B3LYP-D4/C-PCM with 12 explicit outer waters run on [Pb(C10H12N2O8)]²⁻ in aqueous solution, roughly trigonal prismatic, singlet, ligand bound by 2 amine N and 4 carboxyl O; ligand, in any protonation state: ethylenediaminetetraacetate finished: mean bond length from Pb to the ligand's carboxyl O = 2.602 Å, mean bond length from Pb to the ligand's amine N = 2.627 Å, number of hydrogen bonds donated to the outer waters = 0.00, number of hydrogen bonds accepted from the outer waters = 11